First-principles data

compound  space group  method  cell volume per atom [Å3/atom]
Na₃KCs₂F₆  C2  DFT-r2SCAN  18.7
CdCaSi  Cmcm  DFT-r2SCAN  23.5